Calculated properties

When Ru (0001) on MgO (110) is calculated with r2SCAN+rVV10 with HSE06 band edges, the electron barrier is 3.13 eV.

We ran r2SCAN with HSE06 band edges on a Ti₅Si₃/CdTe (001) Schottky contact (remark: this method failed a lab check: a barrier's change between two contacts on one III–V crystal; this method failed a lab check: a barrier's change between two nitrides or other such compounds on Si or Ge) and found that its electron barrier is 0.17 eV and its hole barrier is 1.08 eV.